DFT results

formula & case & functional & remark & integrated spin density summed over all Li sites [electrons] & integrated spin density summed over all O sites [electrons] & integrated spin density summed over all Zn sites [electrons] \\
\hline
B4 zinc monoxide & lithium at the zinc position complexed with an oxygen vacancy defect, Q = 0, S = 1/2, point group ~Cs & r2SCAN on HSE06 geometries & this charge is never the stable one & 0.04 & 0.37 & 0.59 \\